Simulation summary

When the neutral Cu interstitial in ordered Ga0.5Al0.5N (space group Cm, no. 8) (36-atom cell, from the pure elements) is calculated with PBE, the E_f is 6.25 eV. When a neutral missing Co atom (site 1 of 2) in Co3NiSi8 (space group Cmmm, no. 65) (24-atom cell, from the pure elements) is calculated with AM05 (remark: doubtful: it includes the strain energy of another functional's geometry), the E_f is 2.92 eV.